Simulation summary

hexagonal Yb$_{5}$Ge$_{3}$ (space group P6$_{3}$/mcm) was studied in DFT-r2SCAN, where its plasma frequency equals 0.80 eV, its rms Fermi velocity equals 0.43 ×10⁵ m/s, its resistivity times mean free path equals 62.9 ×10⁻¹⁶ Ω m², its lowest plasma frequency equals 0.63 eV, its highest plasma frequency equals 1.07 eV and its resistivity times mean free path along best axis equals 46.7 ×10⁻¹⁶ Ω m². Ta2NbW5 (space group I4/mmm) was studied in DFT-r2SCAN, where its reflectance (450 nm) equals 52 %, its reflectance (550 nm) equals 51 %, its reflectance (633 nm) equals 59 % and its reflectance (650 nm) equals 61 %. Within DFT-r2SCAN, hexagonal TaCr$_{2}$B$_{6}$ (space group P6/mmm) is found to have a states at the Fermi level per eV per atom of its element (Ta 5d) of 0.27, a states at the Fermi level per eV per atom of its element (Cr 3d) of 0.62 and a states at the Fermi level per eV per atom of its element (B 2p) of 0.085. monoclinic CsAuPSeS$_{2}$ (space group C2/m) was studied in r2SCAN+rVV10, where its mean Bader basin volume (Cs) equals 35.6 Å³, its mean Bader basin volume (Au) equals 29.4 Å³, its mean Bader basin volume (P) equals 12.7 Å³, its mean Bader basin volume (Se) equals 36.4 Å³ and its mean Bader basin volume (S) equals 26.5 Å³. tetragonal CsKCaCl$_{4}$ (space group I4mm) was studied in r2SCAN+rVV10, where its quadrupole coupling size (K) equals 1.05 MHz, its highest NQR line (K) equals 0.527 MHz, its field gradient Vzz (Ca) equals -0.43 ×10²¹ V/m², its field gradient's asymmetry (Ca) equals 0.00, its quadrupole coupling size (Ca) equals 0.427 MHz and its highest NQR line (Ca) equals 0.091 MHz. hexagonal Zr$_{2}$Fe$_{3}$Al (space group P6$_{3}$/mmc) was studied in DFT-r2SCAN, where its states at the Fermi level per eV per atom of its element (Zr 4d) equals 0.60, its states at the Fermi level per eV per atom of its element (Fe 3d) equals 0.47 and its states at the Fermi level per eV per atom of its element (Al 3p) equals 0.34. tetragonal Zr$_{3}$Pd$_{4}$Bi$_{4}$ (space group I-42m) was studied in DFT-r2SCAN, where its gap slope with pressure equals 17.3 meV/GPa, its calculated gap slope with log volume equals -1.72 eV, its calculated least direct gap slope with log volume equals -1.78 eV and its hydrostatic bulk modulus equals 99.8 GPa. CaRuGa (space group P4/nmm) was studied in DFT-r2SCAN, where its electrons per atom (filled shells, Ru 4d) equals 7.7, its band centre from the Fermi level (filled shells, Ru 4d) equals -1.68 eV, its electrons per atom (filled shells, Ga 4s) equals 1.3, its band centre from the Fermi level (filled shells, Ga 4s) equals -6.49 eV, its electrons per atom (filled shells, Ga 4p) equals 2.4 and its band centre from the Fermi level (filled shells, Ga 4p) equals -2.38 eV. Within r2SCAN+U shifted to the HSE06 gap, CrTiF6 (space group P-1) is found to have a refractive index at long wavelengths of 1.62, an electronic permittivity of 2.63, a refractive index at 589 nm of 1.68, a birefringence at long wavelengths of 0.093, a birefringence at 589 nm of 0.168 and an onset of direct absorption at 1 per μm of 2.79 eV. triclinic La$_{5}$In$_{3}$S (space group P-1) was studied in DFT-r2SCAN, where its electrons per atom (filled shells, La 5d) equals 2.1, its band centre from the Fermi level (filled shells, La 5d) equals -1.70 eV, its electrons per atom (filled shells, La 4f) equals 0.1, its band centre from the Fermi level (filled shells, La 4f) equals -1.27 eV, its electrons per atom (filled shells, In 5s) equals 1.2 and its band centre from the Fermi level (filled shells, In 5s) equals -5.13 eV. monoclinic La$_{8}$CoRhPd$_{2}$ (space group P2/m) was studied in DFT-r2SCAN, where its resistivity times mean free path along worst axis equals 34.6 ×10⁻¹⁶ Ω m². KIrF6 (space group R-3) was studied in DFT-r2SCAN, where its electron density of states mass equals 26 m_e, its effective density of conduction states at 300 K equals 3.4e+21 per cm³, its distance to the next conduction band of its spin equals 0.00 eV, its hole density of states mass equals 29 m_e, its effective density of valence states at 300 K equals 4e+21 per cm³ and its distance to the next valence band of its spin equals 0.48 eV.